amorphous Hf–La–Ta–Sr–O (13.9 at.% Hf, 8.7 at.% La, 8 at.% Ta, 4.2 at.% Sr and 65.2 at.% O); r2SCAN+rVV10 (remark: a learned potential made the glass; this method failed its lab check; its conductivities tend to be low); AF thermal conductivity at 300 K 0.704 W/(m·K); thermal diffusivity κ/(ρc) at 300 K 0.308 mm²/s
amorphous Si–O–N (38.6 at.% Si, 30.1 at.% O and 31.3 at.% N); r2SCAN+rVV10 (remark: a learned potential made the glass; this method failed its lab check; its conductivities tend to be low); AF thermal conductivity at 300 K 1.11 W/(m·K); thermal diffusivity κ/(ρc) at 300 K 0.576 mm²/s
amorphous Sn–Mg–O (26.2 at.% Sn, 10.7 at.% Mg and 63.1 at.% O); r2SCAN+rVV10 (remark: a learned potential made the glass; this method failed its lab check; its conductivities tend to be low); AF thermal conductivity at 300 K 0.850 W/(m·K); thermal diffusivity κ/(ρc) at 300 K 0.338 mm²/s
amorphous Zr–Ti–Bi–O (22.1 at.% Zr, 7.5 at.% Ti, 4.4 at.% Bi and 65.9 at.% O); r2SCAN+rVV10 (remark: a learned potential made the glass; this method failed its lab check; its conductivities tend to be low); AF thermal conductivity at 300 K 0.961 W/(m·K); thermal diffusivity κ/(ρc) at 300 K 0.385 mm²/s
amorphous Al–P–B–O (23.3 at.% Al, 9.1 at.% P, 4 at.% B and 63.6 at.% O); r2SCAN+rVV10 (remark: a learned potential made the glass; this method failed its lab check; its conductivities tend to be low); AF thermal conductivity at 300 K 1.00 W/(m·K); thermal diffusivity κ/(ρc) at 300 K 0.465 mm²/s
amorphous Si–Sr–Ba–O (22.5 at.% Si, 13.6 at.% Sr, 2.7 at.% Ba and 61.2 at.% O); r2SCAN+rVV10 (remark: a learned potential made the glass; this method failed its lab check; its conductivities tend to be low); AF thermal conductivity at 300 K 0.560 W/(m·K); thermal diffusivity κ/(ρc) at 300 K 0.303 mm²/s
amorphous Ta48Hf40Si12 oxide; r2SCAN+rVV10 (remark: a learned potential made the glass; this method failed its lab check; its conductivities tend to be low); AF thermal conductivity at 300 K 0.660 W/(m·K); thermal diffusivity κ/(ρc) at 300 K 0.297 mm²/s
amorphous As44In18S38; r2SCAN+rVV10 (remark: a learned potential made the glass; this method failed its lab check; its conductivities tend to be low); AF thermal conductivity at 300 K 0.217 W/(m·K); thermal diffusivity κ/(ρc) at 300 K 0.141 mm²/s
amorphous Zn–In–Ge–Si–O (28.5 at.% Zn, 6.1 at.% In, 5.7 at.% Ge, 3.5 at.% Si and 56.1 at.% O); r2SCAN+rVV10 (remark: a learned potential made the glass; this method failed its lab check; its conductivities tend to be low); AF thermal conductivity at 300 K 0.723 W/(m·K); thermal diffusivity κ/(ρc) at 300 K 0.280 mm²/s
amorphous Si95Al5 oxide; r2SCAN+rVV10 (remark: a learned potential made the glass; the cells have voids; this method failed its lab check; its conductivities tend to be low); AF thermal conductivity at 300 K 0.917 W/(m·K); thermal diffusivity κ/(ρc) at 300 K 0.556 mm²/s
amorphous Sn–Al–O (22.1 at.% Sn, 13.5 at.% Al and 64.4 at.% O); r2SCAN+rVV10 (remark: a learned potential made the glass; this method failed its lab check; its conductivities tend to be low); AF thermal conductivity at 300 K 0.875 W/(m·K); thermal diffusivity κ/(ρc) at 300 K 0.350 mm²/s
amorphous GeSbSeS (atomic ratio Ge:Sb:Se:S = 12:26:13:49); r2SCAN+rVV10 (remark: a learned potential made the glass; this method failed its lab check; its conductivities tend to be low); AF thermal conductivity at 300 K 0.169 W/(m·K); thermal diffusivity κ/(ρc) at 300 K 0.127 mm²/s
amorphous Hf50Y26Si24 oxide; r2SCAN+rVV10 (remark: a learned potential made the glass; this method failed its lab check; its conductivities tend to be low); AF thermal conductivity at 300 K 0.748 W/(m·K); thermal diffusivity κ/(ρc) at 300 K 0.319 mm²/s
amorphous Si5Se95; r2SCAN+rVV10 (remark: a learned potential made the glass; this method failed its lab check; its conductivities tend to be low); AF thermal conductivity at 300 K 0.131 W/(m·K); thermal diffusivity κ/(ρc) at 300 K 0.104 mm²/s
amorphous Zr–Ti–Hf–Mg–O (16.3 at.% Zr, 10.7 at.% Ti, 3.8 at.% Hf, 3.8 at.% Mg and 65.4 at.% O); r2SCAN+rVV10 (remark: a learned potential made the glass; this method failed its lab check; its conductivities tend to be low); AF thermal conductivity at 300 K 1.07 W/(m·K); thermal diffusivity κ/(ρc) at 300 K 0.410 mm²/s
amorphous Si67H23N10 at 2.330 g/cm³; r2SCAN+rVV10 (remark: a learned potential made the glass; this method failed its lab check; its conductivities tend to be low); AF thermal conductivity at 300 K 0.636 W/(m·K); thermal diffusivity κ/(ρc) at 300 K 0.344 mm²/s
amorphous C53H47 at 1.947 g/cm³; r2SCAN+rVV10 (remark: a learned potential made the glass; the glass is under strong stress; this method failed its lab check; its conductivities tend to be low); AF thermal conductivity at 300 K 1.09 W/(m·K); thermal diffusivity κ/(ρc) at 300 K 0.565 mm²/s
amorphous Zr79La21 oxynitride with 11% N; r2SCAN+rVV10 (remark: a learned potential made the glass; this method failed its lab check; its conductivities tend to be low); AF thermal conductivity at 300 K 0.902 W/(m·K); thermal diffusivity κ/(ρc) at 300 K 0.379 mm²/s
amorphous SiB1.326 (density 2.421 g/cm³); r2SCAN+rVV10 (remark: a learned potential made the glass; this method failed its lab check; its conductivities tend to be low); AF thermal conductivity at 300 K 0.808 W/(m·K); thermal diffusivity κ/(ρc) at 300 K 0.376 mm²/s
amorphous Sn–Ga–Al–In–O (23.9 at.% Sn, 4.9 at.% Ga, 3.2 at.% Al, 3.2 at.% In and 64.8 at.% O); r2SCAN+rVV10 (remark: a learned potential made the glass; this method failed its lab check; its conductivities tend to be low); AF thermal conductivity at 300 K 0.818 W/(m·K); thermal diffusivity κ/(ρc) at 300 K 0.332 mm²/s
amorphous Al–La–O (38 at.% Al, 2 at.% La and 60 at.% O); r2SCAN+rVV10 (remark: a learned potential made the glass; this method failed its lab check; its conductivities tend to be low); AF thermal conductivity at 300 K 1.40 W/(m·K); thermal diffusivity κ/(ρc) at 300 K 0.576 mm²/s
amorphous GeTeSe (atomic ratio Ge:Te:Se = 15:35:50); r2SCAN+rVV10 (remark: a learned potential made the glass; this method failed its lab check; its conductivities tend to be low); AF thermal conductivity at 300 K 0.125 W/(m·K); thermal diffusivity κ/(ρc) at 300 K 0.103 mm²/s
amorphous Si89La11 oxynitride with 21% N; r2SCAN+rVV10 (remark: a learned potential made the glass; this method failed its lab check; its conductivities tend to be low); AF thermal conductivity at 300 K 0.869 W/(m·K); thermal diffusivity κ/(ρc) at 300 K 0.475 mm²/s
amorphous Zn–Ga–Ge–O (17.2 at.% Zn, 11.9 at.% Ga, 11.9 at.% Ge and 58.9 at.% O); r2SCAN+rVV10 (remark: a learned potential made the glass; this method failed its lab check; its conductivities tend to be low); AF thermal conductivity at 300 K 0.776 W/(m·K); thermal diffusivity κ/(ρc) at 300 K 0.306 mm²/s